YCo3B2 in P6/mmm, double counting: fixed, kelvin: 600; r²SCAN+DMFT at 600 K with a fixed double counting; percentage of magnetic-ion-derived states at the poorer edge of the DMFT gap Eg, reported as 0 if Eg is zero or set by a wide band: 0.00 %